First-principles data

compound  space group  system  theory  remark  result
CV$_2$  Pbcn  at 10 GPa  DFT (PBEsol)  -  real part of the complex refractive index at 193 nm 1.951; optical extinction coefficient at a wavelength of 193 nm 2.753
Mg$_2$Y$_3$  P4/mmm  -  DFT (PBEsol)  doubtful  real part of the complex refractive index at 193 nm 0.879